{"formula": "SrPtP", "sg": "No. 187", "xc": "mBEEF", "density of states within about 0.2 eV of the Fermi level [states/eV per atom]": 0.403, "mean Fermi velocity [10⁵ m/s]": 6.657}
{"formula": "V2Sn", "sg": "I4/mmm", "case": "+2% biaxial strain in the (100) plane, other dimensions held", "xc": "r2SCAN+SOC", "density of states within about 0.2 eV of the Fermi level [states/eV per atom]": 0.639, "mean Fermi velocity [10⁵ m/s]": 3.315, "energy relative to the unstrained cell [meV/atom]": 13.06, "mean in-plane stress, positive in tension [GPa]": 6.363}
{"formula": "IrRh2Zn", "sg": "No. 119", "xc": "SCAN+rVV10", "density of states within about 0.2 eV of the Fermi level [states/eV per atom]": 0.597, "mean Fermi velocity [10⁵ m/s]": 4.231}
{"formula": "NiCu2", "sg": "No. 139", "case": "lattice fixed to that of PdCu2", "xc": "DFT-HSE06", "density of states within about 0.2 eV of the Fermi level [states/eV per atom]": 0.263, "mean Fermi velocity [10⁵ m/s]": 8.329}
{"formula": "TaMoRu3Pt3", "sg": "No. 187", "xc": "DFT-r2SCAN", "density of states within about 0.2 eV of the Fermi level [states/eV per atom]": 0.570}
{"formula": "Y2Au2Te", "sg": "P-6m2", "xc": "DFT-r2SCAN", "density of states within about 0.2 eV of the Fermi level [states/eV per atom]": 0.870, "shear modulus (Hill average) [GPa]": 14.23, "Young's modulus (Hill average) [GPa]": 40.04, "elastic constant C11 [GPa]": 119.5, "elastic constant C12 [GPa]": 86.95, "elastic constant C13 [GPa]": 43.09}
{"formula": "ZrGa2", "sg": "No. 191", "xc": "WC+SOC", "density of states within about 0.2 eV of the Fermi level [states/eV per atom]": 0.184}
{"formula": "Hf2Ge", "sg": "I4/mcm", "case": "-1% biaxial strain in the (001) plane", "xc": "HISS", "density of states within about 0.2 eV of the Fermi level [states/eV per atom]": 0.333, "energy relative to the unstrained cell [meV/atom]": 3.708, "mean in-plane stress, positive in tension [GPa]": -2.858}
{"formula": "PdRh3", "sg": "No. 123", "xc": "DFT-HSE06", "density of states within about 0.2 eV of the Fermi level [states/eV per atom]": 1.049, "mean Fermi velocity [10⁵ m/s]": 4.566}
{"formula": "Cu2HgPbTe4", "sg": "No. 121", "xc": "DFT-r2SCAN", "density of states within about 0.2 eV of the Fermi level [states/eV per atom]": 0.238}
{"formula": "Ge3Sn6C", "sg": "No. 160", "case": "at p = 6 GPa", "xc": "rVV10", "density of states within about 0.2 eV of the Fermi level [states/eV per atom]": 0.144}
{"formula": "Sc2AgSn", "sg": "No. 225", "case": "lattice fixed to that of Y2AgSn", "xc": "TPSS", "density of states within about 0.2 eV of the Fermi level [states/eV per atom]": 1.244, "mean Fermi velocity [10⁵ m/s]": 1.830}
{"formula": "Ga4AlN4As", "sg": "I-4m2", "case": "at 10 GPa", "xc": "DFT-PBEsol", "density of states within about 0.2 eV of the Fermi level [states/eV per atom]": 0.089}
{"formula": "CaScSe2", "sg": "No. 123", "xc": "DFT-PBEsol", "density of states within about 0.2 eV of the Fermi level [states/eV per atom]": 0.405, "mean Fermi velocity [10⁵ m/s]": 5.760, "shear modulus (Hill average) [GPa]": 44.20, "Young's modulus (Hill average) [GPa]": 109.2, "elastic constant C11 [GPa]": 122.8, "elastic constant C12 [GPa]": 66.84}
{"formula": "TaSiP", "sg": "No. 129", "xc": "DFT-r2SCAN", "density of states within about 0.2 eV of the Fermi level [states/eV per atom]": 0.217}
{"formula": "NiRu", "sg": "No. 123", "case": "lattice fixed to that of NiPt", "xc": "r2SCAN+SOC", "density of states within about 0.2 eV of the Fermi level [states/eV per atom]": 1.317, "largest spin moment on one atom [μB]": 0.035}
{"formula": "Sc2CuSi2", "sg": "No. 127", "xc": "DFT-HSE06", "density of states within about 0.2 eV of the Fermi level [states/eV per atom]": 0.391}
{"formula": "HfRh2Ni", "sg": "No. 123", "xc": "LDA+SOC", "density of states within about 0.2 eV of the Fermi level [states/eV per atom]": 1.047}
{"formula": "TiMo2Ru", "sg": "No. 139", "xc": "DFT-r2SCAN", "density of states within about 0.2 eV of the Fermi level [states/eV per atom]": 0.438}
{"formula": "Ni4AuIn3", "sg": "No. 123", "xc": "rev-vdW-DF2", "density of states within about 0.2 eV of the Fermi level [states/eV per atom]": 0.527}
{"formula": "Ba2RuAlO6", "sg": "No. 225", "xc": "optB88-vdW", "remark": "not the ground state", "density of states within about 0.2 eV of the Fermi level [states/eV per atom]": 0.294, "spin polarisation near the Fermi level [%]": 33.32, "largest spin moment on one atom [μB]": 1.473}
{"formula": "TaAg2In", "sg": "No. 99", "xc": "DFT-r2SCAN", "density of states within about 0.2 eV of the Fermi level [states/eV per atom]": 0.378, "mean Fermi velocity [10⁵ m/s]": 5.612, "Drude plasma energy (mean over directions) [eV]": 4.619, "Drude plasma energy (in the basal plane) [eV]": 4.966, "Drude plasma energy (along c) [eV]": 3.829, "resistivity times mean free path, ρλ (mean over directions) [10⁻¹⁶ Ω m²]": 14.87}
{"formula": "CaNi2Al", "sg": "No. 166", "xc": "DFT-HSE06", "density of states within about 0.2 eV of the Fermi level [states/eV per atom]": 0.476, "mean Fermi velocity [10⁵ m/s]": 5.919}
{"formula": "Hf2Al", "sg": "P-62m", "xc": "DFT (LDA)", "density of states within about 0.2 eV of the Fermi level [states/eV per atom]": 0.720}
{"formula": "GdIr2Ga2", "sg": "No. 139", "xc": "MS-B86bl", "density of states within about 0.2 eV of the Fermi level [states/eV per atom]": 0.466, "spin polarisation near the Fermi level [%]": -10.84, "largest spin moment on one atom [μB]": 6.890}
{"formula": "BaNi2Cd", "sg": "No. 166", "xc": "DFT-HSE06", "density of states within about 0.2 eV of the Fermi level [states/eV per atom]": 0.419, "mean Fermi velocity [10⁵ m/s]": 6.190}
{"formula": "AgCu5", "sg": "No. 123", "case": "under uniaxial strain of +1.5% in the [110] direction, other dimensions fixed", "xc": "DFT-r2SCAN", "density of states within about 0.2 eV of the Fermi level [states/eV per atom]": 0.292, "energy relative to the unstrained cell [meV/atom]": 1.860, "uniaxial stress, positive in tension [GPa]": 2.925}
{"formula": "AgSb", "sg": "No. 11", "xc": "optB88-vdW", "density of states within about 0.2 eV of the Fermi level [states/eV per atom]": 0.412, "mean Fermi velocity [10⁵ m/s]": 9.237}
{"formula": "Sc4Sb3Se", "sg": "No. 221", "case": "lattice fixed to that of Sc4As3Se", "xc": "BEEF-vdW", "density of states within about 0.2 eV of the Fermi level [states/eV per atom]": 0.271}
{"formula": "AgSeF6", "sg": "No. 225", "xc": "DFT-HSE06", "density of states within about 0.2 eV of the Fermi level [states/eV per atom]": 0.177, "shear modulus (Hill average) [GPa]": 8.40, "Young's modulus (Hill average) [GPa]": 23.02, "elastic constant C11 [GPa]": 61.93, "elastic constant C12 [GPa]": 13.40, "elastic constant C44 [GPa]": 3.34}
{"formula": "LaCr2Si2C", "sg": "No. 123", "case": "-0.5% uniaxial deformation along [001]", "xc": "DFT (LDA)", "density of states within about 0.2 eV of the Fermi level [states/eV per atom]": 0.704, "energy relative to the unstrained cell [meV/atom]": 0.318, "uniaxial stress, positive in tension [GPa]": -1.379}
{"formula": "Ti2CrH2", "sg": "No. 139", "xc": "DFT (LDA)", "density of states within about 0.2 eV of the Fermi level [states/eV per atom]": 0.625}